Calculated properties

Crystal  Theory  Remark  Result
Fe(110) on Ti-ended CaTiO3(010) (orthorhombic perovskite structure)  r2SCAN+rVV10  this method failed a lab check: a work of adhesion's change between two substrates  ideal work of separation (W_sep) 1.96 J/m^2; work of adhesion (limited to the metal's work of cohesion) 1.96 J/m^2; contact angle (CA) 108 deg
Pm-3m LaSn3(100) on Pna21 CdP2(100)  r2SCAN+rVV10  this method failed a lab check: work of separation  separation work 0.98 J/m^2
rhombohedral Ni3Se2 (01-12)/monoclinic ZrS3 (001) junction  r2SCAN+rVV10  this method failed a lab check: work of separation  separation work 0.22 J/m^2
cubic MgSe (100)/trigonal SnSe2 (0001) junction  r2SCAN+rVV10  -  separation work 0.27 J/m^2; d_min (film–substrate) 3.27 Å; interface dipole -0.15 eV
antifluorite Ir2P (110)/cubic Bi2Sn2O7 (110) junction  r2SCAN+rVV10  this method failed a lab check: work of separation  separation work 1.13 J/m^2
P-3m1 Ti2O(10-10) on Imm2 SrSi6N8(100)  r2SCAN+rVV10  this method failed a lab check: work of separation  separation work 4.51 J/m^2
orthorhombic SrCaSn (001)/chalcopyrite MgGeP2 (110) junction  r2SCAN+rVV10  -  separation work 1.27 J/m^2; d_min (film–substrate) 2.68 Å; interface dipole -1.45 eV
cubic Lu2O3 (100)/cubic SnTe (100) junction  r2SCAN+rVV10  -  separation work 1.21 J/m^2; d_min (film–substrate) 2.01 Å; interface dipole -0.95 eV
monoclinic MoO2 (010)/orthorhombic BeSiN2 (100) junction  r2SCAN+rVV10  this method failed a lab check: work of separation  separation work 1.98 J/m^2
tetragonal TiAl (101)/TiSi2 (010) (Fddd) junction  r2SCAN+rVV10  -  separation work 3.25 J/m^2; d_min (film–substrate) 2.45 Å; work function of the film minus that of the substrate 0.04 eV
tetragonal Nb3B2 (100)/orthorhombic V2B3 (010) junction  r2SCAN+rVV10  -  separation work 5.16 J/m^2; d_min (film–substrate) 1.77 Å; work function of the film minus that of the substrate 0.39 eV
cubic CsBr (110)/hexagonal MoTe2 (0001) junction  r2SCAN+rVV10  -  separation work 0.24 J/m^2; d_min (film–substrate) 3.76 Å; interface dipole -0.35 eV
tetragonal CoPt (101)/C15 YRh2 (111) junction  r2SCAN+rVV10  -  separation work 3.74 J/m^2; d_min (film–substrate) 2.74 Å; work function of the film minus that of the substrate 1.49 eV
hexagonal BaAg5 (0001)/cubic LaH2 (111) junction  r2SCAN+rVV10  -  separation work 1.39 J/m^2; d_min (film–substrate) 2.05 Å; work function of the film minus that of the substrate 1.49 eV
orthorhombic Mg2SiO4 (100)/orthorhombic SiSe2 (100) junction  r2SCAN+rVV10  -  separation work 0.26 J/m^2; d_min (film–substrate) 2.81 Å; interface dipole 0.08 eV
1T-PtTe2 (0001)/monoclinic NbSe3 (10-1) junction  r2SCAN+rVV10  -  separation work 0.30 J/m^2; d_min (film–substrate) 3.29 Å; work function of the film minus that of the substrate -0.28 eV